Computed values

We ran PBEsol on r2SCAN+rVV10 geometries on an MFM capacitor at V = 0 (film: Pca21 ZrO2 (001), both electrodes: Mo (110)) (8 cation planes thick, bcc Mo strained to fit the film, abrupt single-domain model, polarization counted from cubic fluorite, with 1/2 N added for each outermost cation at its top interface, polarized toward the top interface) (remark: not checked against measurements; includes any change in the interface's reconstruction) and found that its energy change from the stoichiometric interface (relative to N2 at 0 K, uncorrected) is -1.90 eV per N added.

When a parallel-plate capacitor of wurtzite-type AlN(0001) with both Pt(111) plates grounded (8 cation planes thick, fcc Pt strained to fit the film, abrupt single-domain model, with 1 N added for each outermost cation at its top interface, polarized away from the top interface) is calculated with PBEsol on r2SCAN+rVV10 geometries (remark: not checked against measurements; an electrode reconstructed; an electrode reconstructed in the reference capacitor; includes any change in the interface's reconstruction), the energy change from the stoichiometric interface (relative to N2 at 0 K, uncorrected) is 1.31 eV per N added.

When a parallel-plate capacitor of wurtzite-type Al0.67Sc0.33N(0001) with both W(110) plates grounded (8 cation planes thick, ordered alloy with zigzag chains of the rarer cation, bcc W strained to fit the film, abrupt single-domain model, with 1 N added for each outermost cation at its top interface, polarized toward the top interface) is calculated with PBEsol on r2SCAN+rVV10 geometries (remark: not checked against measurements; includes any change in the interface's reconstruction), the energy change from the stoichiometric interface (relative to N2 at 0 K, uncorrected) is -1.85 eV per N added.

When a shorted metal/AlN/metal structure ((0001)-oriented wurtzite film, Ru(0001) electrodes) (8 cation planes thick, hcp Ru strained to fit the film, abrupt single-domain model, with 1/3 N added for each outermost cation at its top interface, polarized away from the top interface) is calculated with RPBE on r2SCAN+rVV10 geometries (remark: not checked against measurements; includes any change in the interface's reconstruction), the energy change from the stoichiometric interface (relative to N2 at 0 K, uncorrected) is 1.10 eV per N added.